When Th$_{2}$Rb$_{3}$K$_{5}$Se$_{8}$ (space group P1) is calculated with r²SCAN, the mixing enthalpy with respect to C2/m K$_{4}$ThSe$_{4}$ and C2/m Rb$_{4}$ThSe$_{4}$ is 3.764 meV/atom.